Calculations on missing oxygen atom in amorphous In-Ga-Zn oxide with In, Ga and Zn in the atomic ratio 2:3:1 (sample #6, 174 atoms) with HISS (remark: a learned potential made the glass; not checked against measurements) yield an energy separation EC − ET for the +2/0 transition between the lowest-energy sites of the two charge states of 0.22 eV.